{"compound": "BaScSi (100) surface", "space_group": "P4/nmm", "system": "slab thickness = 4.8 Å", "method": "r2SCAN", "⟨d_NN⟩ [angstrom]": 2.865, "slab thickness between the outermost nuclei [angstrom]": 3.381, "minimum nearest-neighbour distance [angstrom]": 2.639}
{"compound": "Fe3Co2Ni5", "space_group": "P3m1", "method": "SevenNet-l3i5 (machine-learned potential)", "bulk modulus B [GPa]": 223}
{"compound": "Ta2WGe3Si3", "space_group": "C2", "method": "r2SCAN", "a [angstrom]": 4.808, "b lattice parameter [angstrom]": 8.411, "unit-cell parameter c [angstrom]": 6.616}
{"compound": "ordered Hf1.5Ti1.5Al", "space_group": "Pmmm", "system": "tin-for-aluminum substitution (Sn_Al), on 1 of 8 sublattice sites", "method": "LDA", "remark": "doubtful: it includes the strain energy of another functional's geometry", "energy of substitution [eV]": -0.1}
{"compound": "Sr3Ga2O6", "space_group": "I4/mmm", "system": "(101) surface, 7.6 Å film", "method": "MS1", "IP [eV]": 5.0}
{"compound": "CsIBrF", "space_group": "I4/mmm", "method": "HISS", "theoretical energy band gap [eV]": 3.4}
{"compound": "MgYAlGe2 (11-20) surface", "space_group": "P3m1", "system": "slab thickness = 8.5 Å", "method": "HISS", "IP [eV]": 4.1}
{"compound": "PdHF6", "space_group": "C2/m", "method": "r2SCAN+D3(BJ)", "a [angstrom]": 5.013, "b lattice parameter [angstrom]": 8.274, "unit-cell parameter c [angstrom]": 5.159}
{"compound": "NbNi (110) surface", "space_group": "P4/mmm", "system": "slab thickness = 9.6 Å", "method": "v2-sregTM", "theoretical energy band gap [eV]": 0.0}
{"compound": "Mg5ZnGa6 (001) surface", "space_group": "Immm", "system": "slab thickness = 6.3 Å", "method": "HISS", "remark": "doubtful: it includes the strain energy of another functional's geometry", "surface formation energy [J/m^2]": 0.7}
{"compound": "ScZrCu4Ga2 (11-20) surface", "space_group": "P-6m2", "system": "slab thickness = 10.4 Å", "method": "PBEsol", "surface formation energy [J/m^2]": 1.8}
{"compound": "Nb4Ru5Zn (110) surface", "space_group": "P4/mmm", "system": "slab thickness = 4.4 Å", "method": "vdW-DF2", "WF [eV]": 4.7}
{"compound": "Cu2CrS4", "space_group": "P-42m", "system": "nanosheet, 3-layer slab", "method": "r2SCAN+rVV10", "IP [eV]": 5.6}
{"compound": "AgRh5Co6Al4", "space_group": "Cm", "method": "HSEsol", "magnetization M [μ_B/atom]": 0.8}
{"compound": "SrHgO2", "space_group": "R-3m", "system": "silver-for-mercury substitution (Ag_Hg), on 1 of 7 sublattice sites", "method": "HSE06", "theoretical widest gap in the density of states around E_F [eV]": 2.496, "theoretical HOMO-LUMO gap [eV]": 1.361, "net spin magnetization integrated over the cell [Bohr magnetons]": 1, "maximum local spin moment [Bohr magnetons]": 0.339}
{"compound": "Ga5Al2As7", "space_group": "I-4m2", "system": "neutral missing arsenic atom (V_As) (site 1 of 4), supercell of 28 atoms", "method": "HSE06", "theoretical widest gap in the density of states around E_F [eV]": 0.394, "theoretical HOMO-LUMO gap [eV]": 0.000}
{"compound": "ordered Ga0.75Al0.25P0.625As0.375", "space_group": "Pm", "system": "neutral missing gallium atom (V_Ga) (site 3 of 6), pure-element reservoirs, 32-atom supercell", "method": "HSE06", "remark": "doubtful: it includes the strain energy of another functional's geometry", "formation energy [eV]": 4.3}
{"compound": "ordered Zr0.5Ti0.5SSe", "space_group": "P2/m", "system": "nanosheet, 1-layer", "method": "LDA", "average DOS within approximately ±0.2 eV of the Fermi level [states/eV per atom]": 0.137}
{"compound": "HfTiNiSi3", "space_group": "Amm2", "method": "HSE06", "theoretical energy band gap [eV]": 0.0}
{"compound": "YAlN2", "space_group": "P4/mmm", "method": "PBEsol", "hole conductivity effective mass (directional harmonic mean) [m_e]": 0.229, "mixing energy relative to YN and AlN in the Fm-3m structure [meV atom⁻¹]": 453.2}
{"compound": "CaTiNbIr2", "space_group": "I-4m2", "system": "neutral missing calcium atom (V_Ca), supercell of 25 atoms", "method": "HSE06", "average DOS within approximately ±0.4 eV of the Fermi level [states/eV per atom]": 0.546}
{"compound": "CaGe2O5", "space_group": "P-1", "system": "sodium-for-germanium substitution (Na_Ge) (site 1 of 3), on 1 of 8 sublattice sites", "method": "r2SCAN", "net spin magnetization integrated over the cell [Bohr magnetons]": 3}
{"compound": "Mg6In2Ga", "space_group": "P-62m", "system": "cadmium-for-indium substitution (Cd_In), on 1 of 6 sublattice sites", "method": "r2SCAN", "a [angstrom]": 8.008, "unit-cell parameter c [angstrom]": 3.502, "avg. dopant–NN distance (11 neighbors) [angstrom]": 3.091, "ΔV/V (per-atom volumes) [%]": -0.279}
{"compound": "NaAgO", "space_group": "Cmme", "system": "cobalt-for-silver substitution (Co_Ag), on 1 of 8 sublattice sites", "method": "PBEsol+SOC", "net spin magnetization integrated over the cell [Bohr magnetons]": 1.998, "maximum local spin moment [Bohr magnetons]": 1.797, "maximum absolute local orbital moment [Bohr magnetons]": 0.141}